First-principles data

amorphous Si3N4 with 4.3 NH2 and 4.3 NH per nm², reaction [C5HF6O2]* + Ru(EtCp)2 → EtCp* + [C5HF6O2]Ru(EtCp) (Ru(EtCp)2 = bis(ethylcyclopentadienyl)ruthenium) at a full inhibitor layer of hexafluoroacetylacetone (enol) (bound by Hhfac + NH2* → C5HO2F6* + NH3; 1.7 per nm²), 1.16 nm² cell by optB88-vdW//r2SCAN+rVV10 (remark: not checked against measurements; from a constrained structure, not a true saddle; its edge-sharing tetrahedra may be unusually reactive; one patch of a glass that a learned potential made; the slab has a lower form) → transition-state energy (relative to the separated reactants) 4.10 eV, activation barrier (from the adsorbed state) 5.01 eV
non-crystalline Al2O3 with 7.2 surface OH groups per square nanometer, reaction O-[C3H9Si]* + MoO2Cl2 → O-MoOCl2(O[C3H9Si])* at a full inhibitor layer of chlorotrimethylsilane (bound by SiMe3Cl + H* → SiC3H9* + HCl; 2.7 per nm²), 1.11 nm² surface unit cell by optB88-vdW//r2SCAN+rVV10 (remark: not checked against measurements; one patch of a glass that a learned potential made; the slab has a lower form) → transition-state energy (relative to the separated reactants) 0.76 eV, activation barrier (from the adsorbed state) 1.46 eV, reaction energy (from the separated reactants to the adsorbed products) -0.50 eV
non-crystalline SiO2 with 4.1 surface OH groups per square nanometer, reaction [C2H3O2]* + CoCp2 → C5H5* + [C2H3O2]Co(C5H5) (CoCp2 = bis(cyclopentadienyl)cobalt) at a full inhibitor layer of acetic acid (bound by AcOH + OH* → C2H3O2* + H2O; 3.4 per nm²), 1.45 nm² surface unit cell by optB88-vdW//r2SCAN+rVV10 (remark: not checked against measurements; a higher saddle may lie on the way; from a constrained structure, not a true saddle; one patch of a glass that a learned potential made; the slab has a lower form) → transition-state energy (relative to the separated reactants) 0.67 eV, activation barrier (from the adsorbed state) 1.47 eV
bare Ru(0001), reaction Hf(NMe2)4 → Hf(NMe2)3* + NMe2* (Hf(NMe2)4 = tetrakis(dimethylamido)hafnium) at a full inhibitor layer of acetic acid (bound by AcOH → C2H3O2* + ½ H2; 7.6 per nm²), 1.57 nm² cell by rev-vdW-DF2//r2SCAN+rVV10 (remark: not checked against measurements; from a constrained structure, not a true saddle; the inhibitors move aside, over an unknown barrier) → transition-state energy (relative to the separated reactants) 5.00 eV, activation barrier (from the adsorbed state) 5.49 eV, shift of the transition-state energy by the inhibitor (inhibited less uninhibited surface, each at its best site) 7.56 eV
clean TiN (100) facet, reaction [C6H6N]* + Ru(PhEt)(Et-chd) → [C6H6N]Ru(PhEt)* + Et-chd (Ru(PhEt)(Et-chd) = (1-ethyl-1,4-cyclohexadiene)(ethylbenzene)ruthenium) at a full inhibitor layer of aniline (bound by aniline → C6H6N* + ½ H2; 4.5 per nm²), 1.78 nm² surface unit cell by r2SCAN+rVV10 (remark: not checked against measurements; from a constrained structure, not a true saddle; its electronic state is in doubt) → transition-state energy (relative to the separated reactants) 5.67 eV, activation barrier (from the adsorbed state) 6.27 eV
clean Mo(110) surface, reaction InMe3 → InMe2* + Me* (InMe3 = trimethylindium) at a full inhibitor layer of butanethiol (bound by BuSH → C4H9S* + ½ H2; 5.9 per nm²), 1.54 nm² surface unit cell by optB88-vdW//r2SCAN+rVV10 (remark: not checked against measurements; a higher saddle may lie on the way; from a constrained structure, not a true saddle; the inhibitors move aside, over an unknown barrier) → transition-state energy (relative to the separated reactants) 1.95 eV, activation barrier (from the adsorbed state) 2.49 eV
clean W(110) surface, reaction AlMe2(OiPr) → AlC4H10O* + CH3* (AlMe2(OiPr) = isopropoxodimethylaluminium) at a full inhibitor layer of bis(dimethylamino)dimethylsilane (bound by SiMe2(NMe2)2 → SiC4H12N* + C2H6N*; 1.3 per nm²), less one molecule per cell,, 1.48 nm² surface unit cell by r2SCAN+rVV10 (remark: not checked against measurements) → transition-state energy (relative to the separated reactants) -2.67 eV, activation barrier (from the adsorbed state) 0.07 eV, shift of the transition-state energy by the inhibitor (inhibited less uninhibited surface, each at its best site) 0.32 eV, reaction energy (from the separated reactants to the adsorbed products) -3.05 eV
non-crystalline HfO2 with 6.7 surface OH groups per square nanometer, reaction O-H* + Hf(OtBu)4 → O-Hf(OtBu)3* + tBuOH (Hf(OtBu)4 = tetrakis(tert-butoxo)hafnium) at a full inhibitor layer of (dimethylamino)trimethylsilane (bound by SiMe3(NMe2) + H* → SiC3H9* + C2H7N; 2.5 per nm²), 1.19 nm² surface unit cell by r2SCAN+rVV10 (remark: not checked against measurements; a surface atom is drawn up, over an unknown barrier; one patch of a glass that a learned potential made; the top may be a constrained point on the way into the layer) → transition-state energy (relative to the separated reactants) 0.43 eV, shift of the transition-state energy by the inhibitor (inhibited less uninhibited surface, each at its best site) 2.50 eV
organosilicate glass (SiCOH) with 25% of its bridges as Si-CH2-Si (Si32C16O48H32 model), reaction Si-C + H2 → Si-H + H-C of one molecule with one Si-C bond, one bond chosen as representative, 1.87 Å long, coordination 1 O + 3 C at the attacked Si and 2 H + 2 Si at the leaving C, angles to the bond at that C 109°, 110°, 116° by rev-vdW-DF2 on r2SCAN+rVV10 geometries (remark: barely checked against measurements; the glass is a bond-switching model; other bonds change too; probably about 0.2 eV too low, to judge by coupled cluster on molecules) → transition-state energy (relative to the free gas and the empty glass) 3.01 eV, activation barrier (from the molecule's lowest state beside the bond) 3.09 eV